Computed values

When CuAu3 (Pm-3m) is measured, the band gap is 0 eV (ordered L1_2, metallic, no gap). LDA+SOC predicts that CuAu3 in Pm-3m has a calculated Eg of 0.00 eV.